crystal  system  functional  remark  initial-state In 1s binding-energy shift (relative to its element's mean in the defect-free film) [eV]  initial-state In 1s binding-energy shift (relative to the same atom without the defect) [eV]
amorphous In2O3  In atom (bonded to 6 O; 2.69 Å from the defect) at interstitial H (charge -1; as a hydroxyl; nearest metals In at 2.6 Å, In at 2.7 Å, In at 2.8 Å, In at 2.9 Å and In at 3.0 Å)  r²SCAN  not checked against measurements; a learned potential made the glass; metals trap two of the electrons, and in HSE06 such forms are almost never as stable as charge +1; includes a lasting rearrangement of the glass; without the cell's charged background, about 0.2 eV higher per unit of positive charge; with the core hole its sign may differ  -0.43  -0.32